Simulation summary

Formula, System, Method, Remark, Free energy of the product complex with respect to the isolated reactants at 25 °C [kJ/mol]
Ge–Ge bond rupture on HF2⁻ attack in aqueous medium (germanium represented by the cluster Ge(OH)3–GeH3), "3 further explicit waters, etchant at 1 mol/L, associative path", r2SCAN-D4/SMD//B3LYP-D4, this method missed its lab check, -14.2